## ordered Cd₀.₅Hg₀.₅Te(11-20) slab [R3m], 6.9 Å film
PBEsol results
ionization potential (IP): 5.06 eV

## NbFeZn2 [P4/mmm], (110) surface, 5.8 Å film
PBEsol results
mean nearest-neighbour distance: 2.558 Å
slab thickness between the outermost nuclei: 3.901 Å
separation of the closest pair of atoms: 2.430 Å

## ordered Hf₀.₅Ti₀.₅N(1 1 0) slab [P4/mmm], 8.8 Å film
PBE results
remark: doubtful: it includes the strain energy of another functional's geometry
surface energy γ: 1.39 J m⁻²

## CNH₆F [R3m]
PBE+D3(BJ) results
theoretical E_gap: 6.17 eV

## WMo₂(0 0 1) slab [I4/mmm], 4.7 Å film
PBE results
near-Fermi-level density of states (DOS, window half-width ≈ 0.2 eV): 1.996 states/eV per atom

## VNiSi [F-43m], (110) surface, 7.8 Å film
r2SCAN results
magnetic moment: 0.34 μ_B/atom

## half-Heusler ScNiSb(1 1 0) slab [F-43m], 10.7 Å film
SevenNet-l3i5 (machine-learned potential) results
surface energy γ: 1.24 J m⁻²

## W3MoS8 [P-6m2], neutral Cu interstitial, 48-atom cell, from the pure elements
PBE+D3(BJ) results
formation enthalpy: 1.80 eV